First-principles data

AlMn$_{2}$Ni$_{9}$ [P4/mmm]
functional: r2SCAN meta-GGA
volume: 11.1 Å³/atom

InMgS$_{4}$Sc [Imma]
functional: r2SCAN meta-GGA
volume: 21.9 Å³/atom

AuNpRbS$_{3}$ [Cmcm]
functional: r2SCAN+rVV10
volume: 25.3 Å³/atom

HfInNiRh [F$\bar{4}$3m]
functional: r2SCAN meta-GGA
volume: 16.1 Å³/atom

Br$_{2}$Cl$_{2}$K$_{2}$Mn [Immm]
functional: r2SCAN+U+rVV10
volume: 28.4 Å³/atom

La$_{6}$Rh$_{3}$Zn [P2$_{1}$/m]
functional: r2SCAN meta-GGA
volume: 29.9 Å³/atom

HfTi$_{8}$ [I4/mmm]
functional: r2SCAN meta-GGA
volume: 17.9 Å³/atom

CaSnS3 [P21/c]
functional: r2SCAN+rVV10
volume: 25.7 Å³/atom

Y2MgAg [P4/mmm]
functional: r2SCAN meta-GGA
volume: 25.6 Å³/atom

KMoNa$_{3}$O$_{5}$ [C2/m]
functional: r2SCAN meta-GGA
volume: 14.5 Å³/atom

Co$_{6}$FeMn [Amm2]
functional: r2SCAN meta-GGA
volume: 11.4 Å³/atom

LiUNbO6 [P21/c]
functional: r2SCAN meta-GGA
volume: 13.6 Å³/atom

YNi2Zn2 [I4/mmm]
functional: r2SCAN meta-GGA
volume: 15.8 Å³/atom

Bi$_{2}$SnTe$_{3}$Y$_{6}$ [C2/m]
functional: r2SCAN+rVV10
volume: 30.0 Å³/atom

Al$_{3}$V$_{13}$ [Amm2]
functional: r2SCAN meta-GGA
volume: 14.0 Å³/atom

BaIn$_{3}$Sn [Imm2]
functional: r2SCAN meta-GGA
volume: 31.1 Å³/atom